Relaxed structures from a DFT study of these cases:
- an O vacancy with added H near the interface of amorphous HfO2 on amorphous SiO2
- an O vacancy near the interface of amorphous HfO2 on amorphous SiO2

They can include metastable forms and reference structures, such as a clean host or a free molecule. Learned potentials proposed many of the starting structures, and made any amorphous part.

A periodic cell (HHf40O149Si35, charge -1), relaxed in r2SCAN:
225
Lattice="11 0 0 0 11 0 0 0 24.3671" pbc="T T T"
O 6.944 3.619 0.147
Si 7.922 2.311 0.23
Hf 8.046 7.285 0.181
Hf 3.283 10.761 0.172
O 1.207 3.192 0.527
O 0.699 8.714 0.451
Hf 4.331 7.628 0.849
O 6.974 1.185 0.967
O 9.278 2.742 1.043
O 1.607 0.253 1.184
Hf 10.615 4.574 1.156
O 6.26 7.978 1.24
Hf 10.801 10.345 1.323
O 8.741 5.725 1.427
O 9.037 8.642 1.418
Hf 7.272 10.025 1.505
O 3.98 0.85 1.809
O 3.358 9.221 1.879
O 9.022 0.107 1.972
Hf 2.223 2.069 2.058
O 0.651 5.87 2.264
O 3.521 6.682 2.427
O 4.192 3.337 2.469
Hf 5.662 1.916 2.685
O 0.2 1.421 2.879
O 0.262 9.093 2.936
O 5.835 10.731 2.916
O 7.4 2.947 2.984
Hf 9.267 1.855 3.106
O 9.87 4.07 3.197
Hf 7.938 4.93 3.203
Hf 1.739 7.634 3.205
O 1.559 3.465 3.348
O 7.609 9.133 3.331
Hf 9.405 8.258 3.468
Hf 3.756 10.416 3.489
Hf 4.091 5.053 3.632
O 6.039 5.444 3.57
O 2.576 0.982 3.885
O 8.429 6.615 4.236
Hf 0.438 4.994 4.311
O 8.227 0.582 4.379
O 2.286 5.963 4.529
O 0.052 7.12 4.455
O 2.816 8.736 4.479
O 5.356 1.622 4.611
Hf 6.725 10.081 4.858
Hf 1.155 1.995 4.955
O 10.019 2.325 5.184
O 4.734 10.121 5.198
O 3.909 3.826 5.252
O 7.714 4.394 5.449
O 6.259 8.137 5.445
O 9.371 9.044 5.352
O 0.29 0.172 5.491
O 4.599 6.228 5.553
O 1.359 3.869 5.761
Hf 6.709 6.189 5.801
O 10.201 5.273 5.958
Hf 9.275 0.338 6.1
Hf 4.275 8.309 6.141
Hf 4.433 2.143 6.32
Hf 10.107 7.349 6.302
Hf 2.876 5.176 6.522
O 2.375 1.419 6.611
Hf 9.17 3.612 6.604
O 7.436 10.591 6.681
O 8.265 6.894 7.04
O 0.6 8.446 7.061
Hf 1.141 10.522 7.142
O 8.528 1.806 7.331
O 4.954 0.487 7.429
O 2.862 9.558 7.411
O 5.902 2.851 7.476
O 3.4 6.954 7.51
O 1.173 5.889 7.593
O 5.222 8.774 7.85
O 10.166 10.52 7.773
O 0.192 3.162 7.921
O 3.461 3.756 7.903
O 6.198 5.726 7.921
Hf 6.814 0.878 8.216
O 9.014 4.376 8.49
Hf 1.838 7.719 8.543
Hf 1.967 2.444 8.75
O 1.184 0.535 8.905
Hf 0.076 4.865 8.953
Hf 7.982 6.175 8.967
Hf 4.05 10.45 8.976
Hf 5.44 4.023 9.182
O 9.979 6.764 9.151
O 3.706 1.448 9.448
Hf 5.105 7.591 9.441
O 8.297 10.971 9.495
O 5.94 10.501 9.608
O 3.338 8.555 9.712
O 0.627 9.064 9.715
Hf 10.298 10.812 9.746
O 6.693 2.299 9.767
O 4.372 5.814 9.847
O 7.152 7.803 9.808
O 1.416 6.364 10.127
O 7.136 4.747 10.222
O 10.067 1.718 10.63
Hf 8.309 3.026 10.629
O 4.191 3.663 10.837
Hf 7.391 9.668 10.811
Hf 10.672 7.689 10.851
O 10.084 4.351 10.967
O 9.482 9.351 11.048
Hf 2.929 5.369 11.288
O 3.839 10.712 11.253
Hf 0.68 2.867 11.446
O 5.225 8.511 11.375
Hf 3.683 1.776 11.45
H 9.757 5.151 11.47
O 9.051 6.574 11.72
O 7.241 0.036 12.196
Si 4.226 9.483 12.235
O 1.845 4.146 12.328
O 7.734 2.603 12.416
O 1.903 1.417 12.499
O 0.705 7.124 12.458
O 5.235 1.735 12.757
O 3.66 6.311 12.905
O 7.476 8.274 12.917
Si 6.792 1.378 12.982
O 2.825 9.109 13.018
Si 8.474 6.984 13.165
O 5.229 9.826 13.5
O 7.711 5.802 13.98
Si 0.277 6.958 13.989
Si 6.339 8.779 14.026
Si 1.463 1.296 14.055
O 9.714 7.408 14.123
O 0.362 2.525 14.159
Si 4.403 6.301 14.324
O 1.044 10.733 14.262
O 5.589 7.415 14.427
Si 1.988 9.375 14.385
O 0.442 5.394 14.46
O 7.206 1.122 14.558
O 4.913 4.767 14.568
O 9.288 3.88 14.696
O 1.118 8.078 14.81
Si 10.882 3.931 14.905
O 2.691 1.661 15.009
O 7.222 9.51 15.17
Si 8.162 4.896 15.251
O 3.012 9.656 15.596
Si 7.592 0.025 15.662
O 3.579 6.647 15.713
Si 5.351 4.02 15.94
O 6.962 4.064 15.933
O 4.849 2.498 16.094
O 9.148 0.146 16.157
Si 3.392 1.924 16.436
O 8.835 5.798 16.423
O 0.217 3.809 16.474
O 6.746 0.244 17.027
O 0.386 1.238 17.068
Si 3.342 10.009 17.116
O 4.63 4.764 17.193
Si 4.223 6.334 17.177
O 3.422 0.594 17.32
O 2.475 2.917 17.329
O 5.659 7.034 17.429
Si 9.942 0.586 17.5
Si 0.887 2.749 17.487
O 4.816 9.497 17.485
Si 9.026 5.75 18.024
Si 6.134 10.202 18.079
O 2.337 9.306 18.16
O 9.159 1.735 18.347
O 3.197 6.784 18.333
O 7.095 8.949 18.45
O 10.363 6.539 18.457
O 9.009 4.257 18.6
O 10.146 10.376 18.552
Si 6.574 7.429 18.695
O 7.827 6.469 18.787
O 0.345 3.062 18.975
Si 9.735 2.982 19.222
Si 2.601 8.053 19.158
O 5.838 0.027 19.431
O 1.228 7.647 19.821
Si 10.704 7.186 19.902
O 5.822 7.219 20.103
Si 9.752 10.095 20.109
O 9.819 8.493 20.282
O 3.602 8.489 20.366
O 8.266 10.62 20.453
Si 6.841 0.345 20.65
O 7.016 1.94 20.777
O 9.465 2.815 20.797
O 10.497 6.078 21.071
O 10.763 10.886 21.106
Si 4.659 7.546 21.166
O 3.873 6.212 21.633
Si 8.11 2.732 21.67
O 7.584 4.21 22.024
O 6.141 10.808 21.994
O 5.371 8.325 22.411
O 0.907 1.838 22.532
Si 0.333 0.301 22.569
Si 10.65 6.496 22.646
O 1.004 7.449 22.586
O 2.487 4.092 22.724
O 5.066 4.184 22.777
O 1.635 10.251 22.832
Si 3.753 5.132 22.862
O 8.329 1.926 23.063
O 9.371 7.329 23.114
Si 6.101 9.625 23.068
Si 6.561 4.569 23.241
Si 1.919 2.744 23.444
Si 1.531 8.673 23.47
O 10.793 5.259 23.681
O 6.706 6.095 23.65
O 10.375 0.014 23.806
O 3.12 8.657 23.812
O 7.513 9.304 23.782
O 3.092 1.726 23.928
O 3.778 5.981 24.222
O 5.24 10.144 24.355

A periodic cell (HHf40O149Si35, charge +3), relaxed in HSE06:
225
Lattice="11 0 0 0 11 0 0 0 24.3671" pbc="T T T"
Hf 7.978 7.344 0.024
Si 7.962 2.306 0.148
O 6.991 3.623 0.119
Hf 3.202 10.683 0.23
O 0.677 8.585 0.411
O 1.115 3.261 0.554
O 7.007 1.173 0.902
Hf 4.274 7.538 0.883
O 9.283 2.761 1.017
Hf 10.547 4.656 1.076
O 8.681 5.737 1.25
O 6.19 8.025 1.205
Hf 10.729 10.179 1.202
O 1.49 0.171 1.327
O 8.969 8.627 1.399
Hf 7.256 10.023 1.478
O 3.879 0.79 1.858
O 3.337 9.188 1.903
O 9.069 0.11 1.959
Hf 2.158 2.061 2.012
O 0.533 5.889 2.349
O 4.125 3.251 2.36
Hf 5.619 1.847 2.52
O 3.329 6.631 2.454
O 7.331 2.909 2.866
Hf 7.741 4.886 2.87
O 0.175 9.008 2.942
O 5.757 10.707 2.854
O 0.221 1.671 2.988
Hf 9.242 1.886 3.024
O 9.712 4.157 3.146
Hf 1.631 7.586 3.276
O 1.718 3.607 3.421
O 5.789 5.434 3.379
Hf 9.314 8.232 3.45
O 7.589 9.218 3.352
Hf 3.787 4.882 3.505
Hf 3.64 10.407 3.497
O 2.57 1.044 3.939
O 8.151 6.603 3.944
O 8.194 0.617 4.339
Hf 0.276 4.973 4.323
O 5.45 1.579 4.508
O 10.864 7.059 4.545
O 2.131 5.933 4.636
O 2.728 8.725 4.551
Hf 6.606 10.219 4.785
Hf 1.102 2.038 4.921
O 9.93 2.453 5.145
O 7.389 4.418 5.166
O 3.868 3.837 5.258
Hf 6.495 6.313 5.25
O 4.594 10.232 5.257
O 6.085 8.28 5.378
O 9.241 8.919 5.41
O 0.22 0.233 5.524
O 4.471 6.328 5.617
O 1.207 3.827 5.934
O 10.01 5.231 5.97
Hf 9.194 0.368 6.057
Hf 4.467 2.071 6.128
Hf 4.163 8.385 6.206
Hf 8.759 3.687 6.311
Hf 9.892 7.295 6.381
Hf 2.781 5.183 6.531
O 2.39 1.469 6.58
O 7.337 10.63 6.643
O 7.888 6.596 6.877
O 8.429 1.864 7.132
O 0.474 8.353 7.106
Hf 0.942 10.383 7.136
O 6.007 2.79 7.29
O 2.748 9.577 7.512
O 4.867 0.569 7.56
O 1.06 5.83 7.731
O 3.296 6.912 7.691
O 3.538 3.687 7.814
O 9.978 10.494 7.771
O 5.083 8.717 8.027
Hf 6.822 0.93 8.158
O 9.014 4.205 8.367
O 5.624 5.745 8.389
Hf 2.205 2.205 8.508
Hf 1.67 7.695 8.638
O 0.975 0.615 8.748
Hf 7.678 6.117 8.841
Hf 5.336 3.804 8.988
O 9.655 6.817 8.989
Hf 10.854 4.92 9.099
Hf 4.143 10.323 9.057
O 1.071 3.473 9.38
O 8.598 1.101 9.509
Hf 4.773 7.325 9.469
O 3.543 1.32 9.589
O 6.183 10.472 9.56
O 0.453 9.084 9.744
O 6.319 2.194 9.818
O 6.873 7.619 9.791
O 3.145 8.553 9.788
Hf 10.261 10.944 9.794
O 7.065 4.571 10.015
Hf 8.251 2.968 10.225
O 0.861 6.386 10.277
O 4.213 3.683 10.623
O 9.086 9.39 10.637
H 3.822 5.044 10.728
O 3.488 6.019 10.701
Hf 10.293 7.75 10.743
O 9.93 4.024 10.852
Hf 7.077 9.384 10.971
O 10.703 1.251 11.263
O 5.127 8.461 11.31
O 4.046 10.754 11.333
Hf 4.277 1.878 11.494
O 8.856 6.714 11.719
Hf 1.964 5.99 12.133
O 7.381 10.931 12.128
O 8.33 2.4 12.267
Si 4.224 9.444 12.251
Hf 10.389 2.758 12.413
O 2.659 2.157 12.527
O 0.507 7.385 12.54
O 5.782 1.923 12.768
Si 7.243 1.296 12.946
O 7.169 8.2 12.949
O 2.886 8.839 12.939
O 0.836 4.512 13.072
Si 8.305 7.04 13.176
O 3.255 6.205 13.533
O 5.209 9.813 13.506
O 1.748 10.979 13.665
Si 1.924 1.564 13.84
O 0.436 2.161 13.967
O 7.717 5.796 13.999
Si 0.018 7.551 14.127
O 9.442 7.799 14.053
Si 6.217 8.769 14.208
Si 2.157 9.558 14.238
O 9.638 4.138 14.4
O 7.702 1.051 14.474
Si 0.227 4.597 14.656
Si 4.323 6.236 14.742
O 5.415 7.45 14.656
O 0.829 8.78 14.704
O 5.016 4.77 14.801
O 0.369 6.194 14.894
O 2.845 1.891 15.093
Si 8.326 4.843 15.167
O 7.272 9.509 15.166
O 3.123 9.616 15.496
Si 7.896 10.957 15.65
O 7.2 3.859 15.76
O 0.724 3.944 16.017
Si 5.597 3.944 16.087
O 3.545 6.441 16.138
O 9.45 10.98 16.111
O 5.009 2.459 16.307
O 8.937 5.726 16.356
Si 3.494 1.949 16.561
O 0.493 1.427 16.931
O 7.108 0.322 16.997
Si 3.515 9.966 17.02
O 5.091 9.756 17.124
O 3.319 0.536 17.299
Si 1.015 2.94 17.274
Si 10.152 0.647 17.427
O 2.617 2.982 17.447
O 5.123 4.76 17.414
Si 4.306 6.161 17.545
O 5.452 7.262 17.746
Si 9.005 5.771 17.979
O 2.732 9.011 18.035
Si 6.309 10.335 17.981
O 9.265 1.78 18.186
O 10.351 6.535 18.405
O 7.142 9.045 18.498
O 10.407 10.508 18.542
O 0.283 3.388 18.642
O 8.85 4.287 18.553
O 7.79 6.55 18.616
O 3.221 6.417 18.705
Si 6.601 7.559 18.824
Si 9.741 3.063 19.056
Si 2.71 7.892 19.206
O 5.925 0.174 19.296
O 1.22 7.76 19.716
Si 10.715 7.246 19.812
Si 9.856 10.161 20.032
O 9.818 8.554 20.156
O 6.034 7.307 20.313
O 8.385 10.758 20.319
O 3.664 8.398 20.421
Si 6.923 0.399 20.544
O 9.533 2.843 20.65
O 7.063 1.983 20.768
O 10.492 6.146 20.992
O 10.864 10.849 21.107
Si 4.745 7.524 21.257
Si 8.21 2.765 21.582
O 3.98 6.175 21.714
O 6.219 10.741 21.832
O 7.671 4.228 21.995
O 1.01 7.481 22.484
O 5.333 8.345 22.539
Si 0.37 0.287 22.561
O 0.918 1.827 22.57
Si 10.643 6.55 22.556
O 2.526 4.053 22.769
O 5.115 4.096 22.765
Si 3.819 5.059 22.889
O 1.677 10.246 22.921
O 8.431 1.97 23.001
O 9.371 7.39 23.046
Si 6.055 9.712 23.026
Si 6.605 4.541 23.175
Si 1.541 8.623 23.445
Si 1.869 2.767 23.499
O 10.8 5.342 23.63
O 6.694 6.073 23.588
O 7.454 9.377 23.794
O 10.372 10.959 23.759
O 3.104 8.578 23.873
O 2.942 1.748 24.179
O 5.165 10.344 24.232
O 3.842 5.862 24.289

A periodic cell (HHf40O149Si35, charge +3), relaxed in HSE06:
225
Lattice="11 0 0 0 11 0 0 0 24.3671" pbc="T T T"
Hf 7.976 7.343 0.028
Si 7.969 2.303 0.144
O 6.995 3.616 0.113
Hf 3.203 10.678 0.236
O 0.685 8.582 0.421
O 1.115 3.263 0.558
O 7.014 1.169 0.899
Hf 4.273 7.53 0.89
O 9.286 2.758 1.019
Hf 10.543 4.656 1.079
O 6.188 8.023 1.207
Hf 10.731 10.174 1.209
O 1.49 0.169 1.341
O 8.675 5.734 1.254
O 8.97 8.623 1.405
Hf 7.26 10.021 1.483
O 3.877 0.788 1.863
O 3.343 9.187 1.904
O 9.072 0.107 1.965
Hf 2.159 2.063 2.016
O 4.125 3.249 2.365
O 0.523 5.891 2.353
Hf 5.62 1.844 2.511
O 3.322 6.626 2.46
O 7.329 2.908 2.866
Hf 7.734 4.888 2.876
O 5.756 10.704 2.852
O 0.221 1.675 2.996
Hf 9.239 1.886 3.027
O 0.172 9.008 2.951
O 9.707 4.155 3.152
Hf 1.627 7.585 3.284
O 1.721 3.613 3.422
O 5.781 5.434 3.382
O 7.587 9.216 3.357
Hf 3.777 4.877 3.514
Hf 9.312 8.232 3.46
Hf 3.637 10.405 3.501
O 8.145 6.603 3.947
O 2.579 1.054 3.953
O 8.189 0.615 4.34
Hf 0.267 4.977 4.326
O 5.458 1.577 4.5
O 2.123 5.933 4.641
O 10.86 7.059 4.554
O 2.727 8.728 4.551
Hf 6.602 10.22 4.787
Hf 1.095 2.041 4.923
O 9.918 2.445 5.152
O 7.375 4.421 5.169
O 3.859 3.831 5.274
Hf 6.482 6.317 5.252
O 4.589 10.245 5.264
O 6.074 8.284 5.381
O 9.236 8.919 5.42
O 0.215 0.235 5.532
O 4.459 6.329 5.624
O 1.193 3.829 5.931
O 9.995 5.231 5.969
Hf 9.187 0.377 6.06
Hf 4.45 2.045 6.103
Hf 4.159 8.389 6.224
Hf 8.746 3.688 6.311
Hf 9.879 7.291 6.395
Hf 2.764 5.189 6.537
O 2.386 1.479 6.582
O 7.326 10.636 6.648
O 7.872 6.605 6.872
O 8.411 1.868 7.137
O 0.465 8.351 7.115
Hf 0.929 10.373 7.14
O 5.992 2.797 7.277
O 2.749 9.599 7.49
O 4.86 0.575 7.56
O 1.04 5.825 7.723
O 3.271 6.918 7.694
O 3.514 3.708 7.844
O 9.963 10.508 7.778
O 5.062 8.708 8.046
Hf 6.812 0.929 8.164
O 8.991 4.21 8.362
O 5.608 5.749 8.363
Hf 2.192 2.196 8.511
Hf 1.646 7.681 8.652
O 0.978 0.601 8.757
Hf 7.656 6.133 8.837
Hf 5.333 3.817 8.927
O 9.634 6.827 8.964
Hf 4.133 10.307 9.041
Hf 10.832 4.918 9.093
O 1.042 3.462 9.365
O 8.572 1.114 9.519
Hf 4.713 7.288 9.52
O 3.554 1.345 9.596
O 6.172 10.477 9.566
O 0.432 9.089 9.74
O 6.271 2.208 9.825
O 6.836 7.606 9.811
O 3.118 8.581 9.78
Hf 10.246 10.949 9.796
O 7.039 4.575 9.995
Hf 8.228 2.977 10.234
O 0.824 6.389 10.257
O 9.064 9.393 10.624
O 4.226 3.713 10.658
O 3.455 6.041 10.691
Hf 10.274 7.751 10.739
O 9.904 4.03 10.843
H 3.881 4.671 10.798
Hf 7.06 9.373 10.969
O 10.699 1.263 11.252
O 5.104 8.459 11.319
O 4.038 10.752 11.353
Hf 4.305 1.832 11.498
O 8.834 6.709 11.701
Hf 2.019 6.037 12.096
O 7.379 10.919 12.132
O 8.33 2.398 12.269
Si 4.214 9.438 12.269
Hf 10.397 2.775 12.405
O 2.701 2.156 12.521
O 0.501 7.415 12.51
O 5.794 1.906 12.779
O 7.154 8.19 12.948
O 2.877 8.823 12.947
Si 7.259 1.284 12.951
O 0.849 4.52 13.038
Si 8.294 7.031 13.165
O 3.278 6.198 13.538
O 5.201 9.804 13.522
O 1.784 10.985 13.656
Si 1.948 1.57 13.832
O 0.458 2.158 13.94
O 7.72 5.785 13.993
O 9.434 7.797 14.031
Si 0.015 7.564 14.094
Si 6.218 8.761 14.217
Si 2.15 9.558 14.242
O 9.656 4.142 14.379
O 7.722 1.043 14.476
Si 0.25 4.615 14.619
O 5.425 7.444 14.678
O 0.803 8.802 14.686
O 5.032 4.762 14.811
Si 4.333 6.225 14.752
O 0.379 6.212 14.863
O 2.862 1.903 15.087
Si 8.342 4.835 15.158
O 7.28 9.504 15.166
O 3.108 9.601 15.506
Si 7.908 10.948 15.653
O 7.219 3.852 15.761
O 0.744 3.957 15.982
Si 5.616 3.94 16.097
O 3.548 6.422 16.145
O 9.46 10.971 16.116
O 5.019 2.458 16.323
O 8.959 5.717 16.345
Si 3.499 1.954 16.562
O 0.493 1.445 16.912
O 7.117 0.32 16.997
Si 3.511 9.967 17.023
O 5.09 9.771 17.118
Si 1.016 2.959 17.248
O 3.308 0.539 17.293
Si 10.162 0.655 17.423
O 2.618 2.991 17.439
O 5.148 4.764 17.422
Si 4.312 6.155 17.552
O 5.442 7.274 17.75
Si 9.009 5.774 17.969
O 2.74 9.01 18.045
Si 6.307 10.343 17.981
O 9.269 1.787 18.177
O 10.355 6.534 18.405
O 7.132 9.053 18.506
O 10.43 10.525 18.544
O 0.278 3.411 18.613
O 8.839 4.295 18.554
O 7.792 6.564 18.586
O 3.224 6.409 18.711
Si 6.599 7.562 18.821
Si 9.742 3.074 19.044
Si 2.716 7.886 19.21
O 5.928 0.188 19.294
O 1.226 7.754 19.721
Si 10.718 7.247 19.811
Si 9.867 10.168 20.028
O 9.824 8.56 20.145
O 6.043 7.293 20.312
O 8.395 10.766 20.306
O 3.674 8.392 20.423
Si 6.932 0.404 20.539
O 9.542 2.849 20.64
O 7.073 1.987 20.769
O 10.487 6.152 20.994
O 10.868 10.847 21.114
Si 4.754 7.518 21.258
Si 8.223 2.769 21.578
O 3.986 6.173 21.72
O 6.235 10.738 21.826
O 7.68 4.229 21.993
O 1.008 7.48 22.49
O 5.343 8.344 22.536
Si 0.373 0.284 22.568
O 0.92 1.825 22.576
Si 10.64 6.552 22.559
O 2.53 4.05 22.773
O 5.121 4.092 22.762
Si 3.825 5.054 22.892
O 1.68 10.243 22.931
O 8.446 1.973 22.997
Si 6.059 9.714 23.024
O 9.37 7.395 23.051
Si 6.611 4.538 23.172
Si 1.87 2.767 23.505
Si 1.545 8.618 23.452
O 10.795 5.342 23.633
O 6.698 6.069 23.587
O 7.453 9.378 23.801
O 10.375 10.955 23.765
O 3.109 8.57 23.876
O 2.94 1.747 24.189
O 5.161 10.353 24.22
O 3.848 5.854 24.294

A periodic cell (HHf40O149Si35, charge +2, net moment 1 μB), relaxed in HSE06:
225
Lattice="11 0 0 0 11 0 0 0 24.3671" pbc="T T T"
O 7.014 3.619 0.127
Hf 8.001 7.346 0.089
Si 8.014 2.325 0.165
Hf 3.232 10.696 0.237
O 0.738 8.591 0.458
O 1.136 3.275 0.568
O 7.064 1.177 0.895
Hf 4.309 7.558 0.896
O 9.328 2.784 1.037
Hf 10.573 4.672 1.116
O 6.224 8.046 1.237
Hf 10.772 10.184 1.239
O 8.707 5.737 1.287
O 1.522 0.192 1.352
O 9.014 8.639 1.441
Hf 7.324 10.052 1.508
O 3.928 0.818 1.85
O 3.414 9.228 1.873
O 9.126 0.142 1.989
Hf 2.212 2.096 2.029
O 4.171 3.274 2.362
O 0.551 5.925 2.374
Hf 5.669 1.874 2.509
O 3.359 6.664 2.465
O 7.389 2.914 2.867
Hf 7.769 4.898 2.931
O 5.833 10.758 2.852
O 0.275 1.714 3.033
O 0.208 9.032 2.987
Hf 9.295 1.915 3.071
O 9.761 4.171 3.192
Hf 1.652 7.591 3.295
O 1.8 3.672 3.39
O 5.818 5.444 3.384
O 7.659 9.268 3.391
Hf 3.794 4.902 3.515
Hf 9.363 8.258 3.525
Hf 3.681 10.441 3.487
O 2.612 1.079 3.933
O 8.184 6.64 3.963
O 8.284 0.641 4.389
Hf 0.311 5.005 4.371
O 5.519 1.651 4.502
O 2.762 8.78 4.504
O 2.16 5.993 4.644
O 10.87 7.062 4.61
Hf 6.669 10.266 4.816
Hf 1.151 2.06 4.954
O 7.465 4.445 5.143
O 9.983 2.467 5.199
O 4.669 10.283 5.202
O 3.942 3.93 5.303
Hf 6.506 6.36 5.261
O 6.139 8.323 5.358
O 9.329 8.953 5.491
O 4.506 6.386 5.625
O 0.33 0.26 5.669
O 1.279 3.894 5.853
Hf 9.277 0.406 6.119
Hf 4.562 2.17 6.122
O 10.083 5.241 6.125
Hf 4.18 8.461 6.182
Hf 8.774 3.708 6.363
O 2.537 1.652 6.546
Hf 9.881 7.292 6.499
Hf 2.821 5.255 6.57
O 7.398 10.665 6.681
O 7.846 6.596 6.883
O 8.451 1.888 7.163
O 0.563 8.159 7.248
O 2.917 9.852 7.224
Hf 0.968 10.15 7.18
O 6.051 2.932 7.349
O 4.972 0.672 7.49
O 3.247 7.067 7.611
O 9.996 10.486 7.84
O 3.47 3.787 7.946
O 1.243 5.628 7.924
O 5.114 8.801 7.973
Hf 6.864 0.97 8.19
Hf 2.083 2.203 8.403
O 8.811 4.246 8.41
O 5.569 5.785 8.4
O 0.315 2.985 8.501
O 1.204 0.369 8.782
Hf 7.619 6.111 8.858
O 9.618 6.785 8.872
Hf 1.723 7.439 8.95
Hf 4.086 10.453 8.914
Hf 5.278 3.86 9.019
Hf 10.768 4.763 9.037
Hf 4.732 7.436 9.411
O 3.568 1.474 9.548
O 8.591 1.129 9.577
O 3.127 8.8 9.605
O 6.148 10.533 9.556
O 6.859 7.672 9.76
O 0.443 8.944 9.81
Hf 10.312 10.916 9.813
O 6.232 2.231 9.886
O 6.974 4.605 10.098
Hf 8.192 2.993 10.282
O 0.609 6.215 10.311
O 3.124 6.404 10.357
O 9.064 9.394 10.618
H 3.23 4.064 10.677
Hf 10.192 7.667 10.734
O 4.172 3.796 10.788
O 9.954 3.932 10.804
Hf 7.047 9.415 10.932
O 10.806 1.236 11.227
O 5.083 8.467 11.267
O 4.017 10.774 11.324
Hf 4.312 1.805 11.483
O 8.726 6.619 11.659
Hf 1.979 5.852 11.951
O 7.38 10.916 12.148
Si 4.178 9.438 12.208
O 8.368 2.378 12.303
Hf 10.453 2.719 12.423
O 2.661 2.118 12.461
O 0.455 7.271 12.475
O 5.803 1.911 12.776
O 7.124 8.179 12.907
O 2.851 8.796 12.876
Si 7.263 1.28 12.965
Si 8.239 6.995 13.13
O 0.745 4.429 13.154
O 3.301 6.072 13.387
O 5.158 9.784 13.482
Si 1.977 1.581 13.827
O 0.418 1.935 13.925
O 9.407 7.773 13.947
O 2.096 10.992 13.853
O 7.677 5.776 14.008
Si 10.993 7.535 14.03
Si 6.167 8.726 14.165
Si 2.2 9.466 14.232
O 7.694 1.02 14.497
O 9.601 4.136 14.494
O 0.752 8.836 14.543
Si 4.297 6.156 14.646
O 5.378 7.394 14.589
Si 0.179 4.647 14.697
O 5.023 4.709 14.784
O 0.323 6.244 14.923
O 2.822 2.214 15.023
Si 8.285 4.854 15.202
O 7.202 9.47 15.154
O 3.114 9.264 15.524
Si 7.847 10.904 15.655
O 7.184 3.851 15.812
O 0.703 3.954 16.034
Si 5.575 3.916 16.095
O 3.526 6.377 16.056
O 9.392 10.911 16.153
O 4.993 2.426 16.335
O 8.856 5.788 16.379
Si 3.446 1.977 16.484
O 0.426 1.43 16.899
O 7.04 0.294 16.983
O 3.183 0.476 16.974
Si 3.444 9.896 16.971
O 5.007 9.757 17.221
Si 0.981 2.925 17.267
Si 10.113 0.63 17.429
O 5.069 4.736 17.408
O 2.579 2.906 17.49
Si 4.294 6.165 17.47
O 5.49 7.226 17.644
Si 8.971 5.778 17.996
Si 6.261 10.338 18.009
O 2.641 9.08 18.091
O 9.221 1.758 18.196
O 10.331 6.512 18.434
O 8.819 4.276 18.524
O 7.096 9.044 18.511
O 0.251 3.367 18.639
O 3.236 6.482 18.642
O 10.429 10.519 18.559
O 7.789 6.559 18.69
Si 6.565 7.545 18.794
Si 9.708 3.054 19.043
Si 2.684 7.914 19.21
O 5.931 0.206 19.318
O 1.213 7.702 19.741
Si 10.697 7.23 19.836
Si 9.873 10.167 20.045
O 9.826 8.559 20.165
O 5.95 7.285 20.259
O 8.402 10.772 20.309
O 3.624 8.414 20.442
Si 6.944 0.412 20.556
O 9.525 2.864 20.643
O 7.073 1.993 20.804
O 10.468 6.151 21.033
O 10.872 10.847 21.132
Si 4.716 7.535 21.259
Si 8.224 2.788 21.601
O 3.958 6.19 21.733
O 6.264 10.732 21.838
O 7.676 4.248 22.011
O 1.004 7.5 22.509
O 5.368 8.344 22.519
Si 0.382 0.284 22.587
O 0.925 1.828 22.592
Si 10.641 6.564 22.593
O 2.535 4.06 22.78
O 5.128 4.122 22.784
Si 3.822 5.073 22.912
O 1.693 10.249 22.941
O 8.488 2.001 23.013
Si 6.087 9.706 23.033
O 9.376 7.409 23.088
Si 6.619 4.556 23.203
Si 1.879 2.775 23.516
Si 1.57 8.626 23.469
O 6.712 6.083 23.634
O 10.813 5.358 23.663
O 7.475 9.378 23.822
O 10.39 10.945 23.786
O 3.139 8.576 23.863
O 2.964 1.764 24.183
O 5.176 10.361 24.203
O 3.849 5.873 24.309
